DFT results

1. In2GaAlS6 [C2/c], (110) surface, 8.3 Å film: HSE03 ionization potential (IP) 6.74 eV
2. KInGe2O6 [C2/c], (001) surface, 10.9 Å film: r2SCAN+D3(BJ)-ATM ionization potential (IP) 6.19 eV
3. orthorhombic YTaN2O(110) slab [Pmc2_1, No. 26], thickness t = 9.0 Å: GGA-PBEsol ionization potential (IP) 4.61 eV
4. rhombohedral indium sulfide In2S3(11-20) slab [R-3c, No. 167], thickness t = 9.9 Å: GGA-PBEsol ionization potential (IP) 6.16 eV